First-principles data

the reaction Mo((CH3)3CN)2Cl2* → Mo((CH3)3CN)Cl2* + (CH3)3CN* on Mo(110) precovered with 9.1 CO per nm², 1.75 nm² cell | rev-vdW-DF2 (remark: this method missed its lab check on clean surfaces' barriers; the barrier may be far too high, as the path may not begin at the reactant's lowest pose; the surface itself rearranges; the layer rearranges into a higher form than its reference, and a lower one may exist; any barrier to entering the layer is left out; only an estimate, as no saddle converged) | energy of the transition state relative to the gas-phase reactant: -0.97 eV
the reaction Ni(tmeda)Cl2* → Ni(CH3N(CH2)CH2CH2N(CH3)CH3)Cl2* + H* on Al/Ni-terminated NiAl(110) precovered with 11.0 H per nm², 1.64 nm² cell, tmeda: tetramethylethylenediamine | r2SCAN+rVV10//rev-vdW-DF2 (remark: the same calculation in rev-vdW-DF2 missed its lab check on clean surfaces' barriers; any barrier to entering the layer is left out; may be bound too weakly, as this method favours another spin) | energy of the transition state relative to the gas-phase reactant: 0.12 eV